Calculated properties

aqueous-phase reaction of Ga(OH)2(NHGaCl2(H2O))(H2O) with HCl to give Ga(OH)2(NH2)(H2O) and GaCl3(H2O), in pure water, 1 M undissociated molecules, continuum solvation only
functional: LC-ωPBE-D3(BJ)/SMD//B3LYP-D4
remark: checked against only a few measurements
Δ_rG(25 °C): -54.3 kJ mol⁻¹

reaction of SiF3(Si(GeH3)(SiH3)2) with H2O in water to form SiF3(OH) and SiH(GeH3)(SiH3)2, in pure water, 1 M undissociated molecules, continuum solvation only
functional: ωB97M-V/C-PCM//B3LYP-D4
remark: checked against only a few measurements
Δ_rG(25 °C): -111.1 kJ mol⁻¹

the aqueous reaction HOCl + GeH2(OH)(GeH3) → HCl + GeH2(OH)(OGeH3), undissociated molecules at 1 mol/L in pure water, no explicit solvent
functional: PBE0-D3(BJ)/SMD//B3LYP-D4
remark: checked against only a few measurements
Δ_rG(25 °C): -270.7 kJ mol⁻¹

the aqueous reaction H2O + Sn(OH)3(OSnF3) → SnF3(OH) + Sn(OH)4, undissociated molecules at 1 mol/L in pure water, no explicit solvent
functional: PBE0-D3(BJ)/SMD//B3LYP-D4
remark: checked against only a few measurements
Δ_rG(25 °C): -9.3 kJ mol⁻¹